1. monoclinic AuIn (P2$_1$/m): DFT-HSE06 computed band-gap energy 0.00 eV [measured: AuIn (phase not stated): band gap = 0 eV (a metal, no gap)]